DFT results

melt-quenched amorphous InGaZnO4 (quench rate 270 K/ps), In atom (neighbours O at 2.06, 2.09, 2.13, 2.15 and 2.25 Å; nearest metal Ga at 3.01 Å), quenched, defect-free, sample ID 5 / HSE06 ΔSCF on r2SCAN geometries (remark: not checked against measurements; a learned potential made the glass) / In 3d XPS binding energy shift vs. the mean over In atoms in the defect-free film: 0.08 eV